r2SCAN + Landauer transport run on asymmetric 46.4° grain boundary (12 -11 5)/(16 -3 -5) (Σ29) in fcc Cu (remark: this method missed its lab check) finished: AR = 0.180 fΩ m², mean electron reflectance with the (12 -11 5) grain as the incident side = 17.4 %, mean electron reflectance with the (16 -3 -5) grain as the incident side = 16.7 %, areal Landauer conductance = 0.9458 ×10¹⁵ S/m²
r2SCAN + Landauer transport run on hcp Ru(0001) / 3.5 S atoms nm⁻² / hcp Ru(0001), written bottom/top, parallel close-packed rows (remark: this method missed its lab check on sharp joins of pure metals; an idealized interface) finished: AR = 0.379 fΩ m², average electron reflection coefficient = 39.1 %, areal Landauer conductance = 1.033 ×10¹⁵ S/m²
LAK + Landauer transport run on fault with a displacement of approximately [0.34 -0.32 0.29] that started as the 1/2[1 -1 1] antiphase boundary on the (1 2 1) plane of CsCl-type IrAl (remark: the same calculation in r2SCAN missed its lab check on pure metals' clean boundaries; it slid to another displacement vector as it relaxed) finished: AR = 8.15 fΩ m², average electron reflection coefficient = 69.7 %, areal Landauer conductance = 0.08554 ×10¹⁵ S/m²
LAK + Landauer transport run on Σ5 (310)[001] symmetric tilt grain boundary in bcc Mo (remark: the same calculation in r2SCAN missed its lab check) finished: AR = 0.703 fΩ m², average electron reflection coefficient = 45.5 %, areal Landauer conductance = 0.6467 ×10¹⁵ S/m²
LAK + Landauer transport run on (41-53) twinning boundary in the WC-type phase of MoP (remark: the same calculation in r2SCAN missed its lab check on pure metals' clean boundaries) finished: AR = 2.55 fΩ m², average electron reflection coefficient = 61.9 %, areal Landauer conductance = 0.2426 ×10¹⁵ S/m²
LAK + Landauer transport run on asymmetric 60° grain boundary (3 1 -12)/(0 0 1) in D023 Al3Zr (remark: the same calculation in r2SCAN missed its lab check on pure metals' clean boundaries) finished: AR = 3.68 fΩ m², mean electron reflectance with the (3 1 -12) grain as the incident side = 60.9 %, mean electron reflectance with the (0 0 1) grain as the incident side = 49.8 %, areal Landauer conductance = 0.1504 ×10¹⁵ S/m²
PBEsol + Landauer transport run on asymmetric 50.1° grain boundary (2 -3 0)/(-2 8 -7) (Σ39) in L12 Al3Sc (remark: the same calculation in r2SCAN missed its lab check on pure metals' clean boundaries) finished: AR = 1.77 fΩ m², mean electron reflectance with the (2 -3 0) grain as the incident side = 50.5 %, mean electron reflectance with the (-2 8 -7) grain as the incident side = 50.1 %, areal Landauer conductance = 0.2838 ×10¹⁵ S/m²
r2SCAN + Landauer transport run on the intrinsic stacking fault on (1 1 1) with displacement vector 1/6[1 1 -2] in fcc Rh (remark: this method missed its lab check) finished: AR = 0.101 fΩ m², average electron reflection coefficient = 18.3 %, areal Landauer conductance = 1.806 ×10¹⁵ S/m²
r2SCAN + Landauer transport run on Σ73 (11 5 0)[001] symmetric tilt grain boundary in bcc W (remark: this method missed its lab check; may not be converged) finished: AR = 1.32 fΩ m², average electron reflection coefficient = 53.0 %, areal Landauer conductance = 0.4026 ×10¹⁵ S/m²
PBEsol + Landauer transport run on Σ11 (332)[1-10] symmetric tilt grain boundary in rock-salt ZrN (remark: the same calculation in r2SCAN missed its lab check on pure metals' clean boundaries; a lower structure may exist) finished: AR = 1.37 fΩ m², average electron reflection coefficient = 61.4 %, areal Landauer conductance = 0.4490 ×10¹⁵ S/m²
PBEsol + Landauer transport run on the bcc Mo(110) / 4 atomic planes of rock-salt TaN(001) / bcc Mo(110) junction, listed from the bottom up, matched at 7:5:7 surface cells, strained by up to 0.9%, each crystal's close-packed rows turned from the last one's by 9° then 9° (remark: the same calculation in r2SCAN missed its lab check on sharp joins of pure metals; an idealized interface) finished: AR = 4.08 fΩ m², average electron reflection coefficient = 83.1 %, areal Landauer conductance = 0.2037 ×10¹⁵ S/m²
PBEsol + spin-orbit coupling + Landauer transport run on Σ99 (7 7 10)[1-10] symmetric tilt grain boundary in bcc Ta (remark: the same calculation in r2SCAN missed its lab check; may depend on the cell's size) finished: AR = 0.629 fΩ m², average electron reflection coefficient = 52.5 %, areal Landauer conductance = 0.8346 ×10¹⁵ S/m²
PBEsol + Landauer transport run on the C11b MoSi2(110) / 4 atomic planes of rock-salt TiN(001) / C11b MoSi2(110) junction, listed from the bottom up, matched at 6:12:6 surface cells, strained by up to 2.5%, each crystal's close-packed rows turned from the last one's by 3° then 3° (remark: the same calculation in r2SCAN missed its lab check on sharp joins of pure metals; an idealized interface; sensitive to the cell, as the crystal has few channels) finished: AR = 11.6 fΩ m², average electron reflection coefficient = 57.9 %, areal Landauer conductance = 0.04973 ×10¹⁵ S/m²
PBEsol + Landauer transport run on the (11-21)[1-100] symmetric tilt grain boundary in hcp Zr (remark: the same calculation in r2SCAN missed its lab check) finished: AR = 1.89 fΩ m², average electron reflection coefficient = 49.8 %, areal Landauer conductance = 0.2638 ×10¹⁵ S/m²
LAK + Landauer transport run on hcp Ru(0001) / C54 TiSi2(001) junction, listed from the bottom up, matched at 3:1 surface cells, strained by up to 1%, close-packed rows parallel, with a the shortest axis and c the longest (remark: the same calculation in r2SCAN missed its lab check on sharp joins of pure metals; an idealized interface) finished: AR = 1.67 fΩ m², average reflection probability R for electrons incident from the lower Ru side = 79.5 %, mean reflection probability, electrons incident from upper TiSi2 = 35.9 %, areal Landauer conductance = 0.3451 ×10¹⁵ S/m²
LAK + Landauer transport run on C11b MoSi2(110) homojunction with an interfacial carbon coverage of 11.3 atoms/nm², written bottom/top, parallel close-packed rows (remark: the same calculation in r2SCAN missed its lab check on sharp joins of pure metals; an idealized interface; sensitive to the cell, as the crystal has few channels; a lower structure may exist) finished: AR = 9.77 fΩ m², average electron reflection coefficient = 50.5 %, areal Landauer conductance = 0.05162 ×10¹⁵ S/m²
LAK + Landauer transport run on Σ7 (111) twist grain boundary in fcc Au (remark: the same calculation in r2SCAN missed its lab check) finished: AR = 0.115 fΩ m², average electron reflection coefficient = 8.87 %, areal Landauer conductance = 0.7742 ×10¹⁵ S/m²
PBEsol + Landauer transport run on fcc-Al(111)/melt-quenched-TaN/fcc-Al(111) stack with a barrier of about 10 Å, the lowest in energy of 3 small samples, listed from the bottom up, close-packed rows parallel, the two leads twinned (remark: the same calculation in r2SCAN missed its lab check on sharp joins of pure metals; a learned potential made the glass; the film is partly ordered) finished: AR = 3.62 fΩ m², average electron reflection coefficient = 84.3 %, areal Landauer conductance = 0.2330 ×10¹⁵ S/m²
PBEsol + Landauer transport run on asymmetric 27.8° grain boundary (2 -8 7)/(-10 4 1) (Σ13) in CsCl-type NiAl (remark: the same calculation in r2SCAN missed its lab check on pure metals' clean boundaries; a form of nearly equal energy has another resistance) finished: AR = 0.647 fΩ m², mean electron reflectance with the (2 -8 7) grain as the incident side = 40.8 %, mean electron reflectance with the (-10 4 1) grain as the incident side = 39.0 %, areal Landauer conductance = 0.6172 ×10¹⁵ S/m²
r2SCAN + Landauer transport run on the asymmetric 48.9° grain boundary (1 -4 0)/(-10 -2 7) (Σ51) in fcc Ir (remark: this method missed its lab check; a form of nearly equal energy has another resistance) finished: AR = 0.702 fΩ m², mean electron reflectance with the (1 -4 0) grain as the incident side = 58.9 %, mean electron reflectance with the (-10 -2 7) grain as the incident side = 58.7 %, areal Landauer conductance = 0.8370 ×10¹⁵ S/m²
PBEsol + Landauer transport run on fluorite CoSi2(111)/CoSi2(111) interface (Si termination on both sides) with 8.2 × 10¹⁴ Cl atoms/cm², sequence from the lowest layer up, close-packed rows parallel, top and bottom leads aligned (remark: the same calculation in r2SCAN missed its lab check on sharp joins of pure metals; an idealized interface; a lower structure may exist) finished: AR = 47.5 fΩ m², average electron reflection coefficient = 97.5 %, areal Landauer conductance = 0.02056 ×10¹⁵ S/m²
LDA + Landauer transport run on Σ7 (312) twin boundary in B20 CoSi (remark: the same calculation in r2SCAN missed its lab check on pure metals' clean boundaries; sensitive to the cell, as the crystal has few channels; its magnetic state is unsure) finished: AR = 31.1 fΩ m², average electron reflection coefficient = 71.1 %, areal Landauer conductance = 0.02284 ×10¹⁵ S/m²
PBEsol + Landauer transport run on the asymmetric 73° grain boundary (-1 0 4)/(2 0 1) in D022 Al3Ti (remark: the same calculation in r2SCAN missed its lab check on pure metals' clean boundaries; a form of nearly equal energy has another resistance) finished: AR = 2.11 fΩ m², mean electron reflectance with the (-1 0 4) grain as the incident side = 51.1 %, mean electron reflectance with the (2 0 1) grain as the incident side = 54.5 %, areal Landauer conductance = 0.2504 ×10¹⁵ S/m²
PBEsol + Landauer transport run on Σ73 (981)[-111] symmetric tilt grain boundary in fcc Al (remark: the same calculation in r2SCAN missed its lab check; a lower structure may exist; may depend on the cell's size) finished: AR = 0.209 fΩ m², average electron reflection coefficient = 23.3 %, areal Landauer conductance = 1.114 ×10¹⁵ S/m²
PBEsol + Landauer transport run on fcc Cu(111) / Mo-terminated A15 Mo3Al(001) junction, bottom-up, matched 18:4 in-plane cells, ≤ 2.2% lattice strain, aligned close-packed directions (remark: the same calculation in r2SCAN missed its lab check on sharp joins of pure metals; an idealized interface) finished: AR = 2.26 fΩ m², average reflection probability R for electrons incident from the lower Cu side = 75.0 %, mean reflection probability, electrons incident from upper Mo3Al = 50.5 %, areal Landauer conductance = 0.2782 ×10¹⁵ S/m²
r2SCAN + Landauer transport run on the CsCl-type RuSi(110) / 6.7 Cl atoms per nm² / CsCl-type RuSi(110) junction, listed from the bottom up, close-packed rows parallel (remark: this method missed its lab check on sharp joins of pure metals; an idealized interface) finished: AR = 7.90 fΩ m², average electron reflection coefficient = 77.2 %, areal Landauer conductance = 0.09778 ×10¹⁵ S/m²
r2SCAN + Landauer transport run on Ti-terminated B1 TiN(111) in contact with fcc copper (111), layers listed bottom to top, 9:13 commensurate supercell, up to 0.8% strain, close-packed directions misaligned by 14° between successive crystals (remark: this method missed its lab check on sharp joins of pure metals; an idealized interface) finished: AR = 1.45 fΩ m², average interface reflection coefficient for electrons coming from the TiN below = 66.8 %, mean electron reflection probability for incidence from the upper Cu = 60.7 %, areal Landauer conductance = 0.4384 ×10¹⁵ S/m²
r2SCAN + Landauer transport run on bcc Mo(110) / Y-terminated C15 Al2Y(111) junction, layers listed bottom to top, 23:6 commensurate supercell, up to 1.5% strain, close-packed directions misaligned by 9° between successive crystals (remark: this method missed its lab check on sharp joins of pure metals; an idealized interface) finished: AR = 2.19 fΩ m², average reflection probability R for electrons incident from the lower Mo side = 77.4 %, mean reflection probability, electrons incident from upper Al2Y = 37.8 %, areal Landauer conductance = 0.2629 ×10¹⁵ S/m²
r2SCAN + Landauer transport run on bcc Mo(110) / C54 TiSi2(001) junction, layers listed bottom to top, 11:4 surface-cell match, strain up to 2%, close-packed rows of each crystal rotated 12° from those of the previous one, a < b < c setting (remark: this method missed its lab check on sharp joins of pure metals; an idealized interface) finished: AR = 1.77 fΩ m², average reflection probability R for electrons incident from the lower Mo side = 72.4 %, mean reflection probability, electrons incident from upper TiSi2 = 40.1 %, areal Landauer conductance = 0.3186 ×10¹⁵ S/m²
LAK + Landauer transport run on hcp Ru(0001) / 7.2 N atoms per nm² / CsCl-type RuAl(110) junction, bottom-up, matched 15:8 in-plane cells, ≤ 2% lattice strain, aligned close-packed directions (remark: the same calculation in r2SCAN missed its lab check on sharp joins of pure metals; an idealized interface; a lower structure may exist) finished: AR = 1.77 fΩ m², average reflection probability R for electrons incident from the lower Ru side = 75.5 %, mean reflection probability, electrons incident from upper RuAl = 69.5 %, areal Landauer conductance = 0.4094 ×10¹⁵ S/m²
r2SCAN + Landauer transport run on L12 Al3Sc(111) / about 10 Å of melt-quenched TiN / L12 Al3Sc(111) junction, the lowest in energy of 3 small samples, listed from the bottom up, close-packed rows parallel, the two leads twinned (remark: this method missed its lab check on sharp joins of pure metals; a learned potential made the glass; the film has reacted with the leads; it has moments that may be an artifact) finished: AR = 5.45 fΩ m², average electron reflection coefficient = 74.6 %, areal Landauer conductance = 0.1369 ×10¹⁵ S/m²
r2SCAN + Landauer transport run on Σ83 (119)[1-10] symmetric tilt grain boundary in rock-salt TiN (remark: this method missed its lab check on pure metals' clean boundaries; may not be converged) finished: AR = 1.71 fΩ m², average electron reflection coefficient = 66.3 %, areal Landauer conductance = 0.3872 ×10¹⁵ S/m²